Simulation summary

[r²SCAN] Cs₃HSe₂O₈ (C2/c): distance to the next valence band = 0.00 eV
[r²SCAN] CrTi₄N₅ (I4/mmm): formation energy = -1.71 eV per atom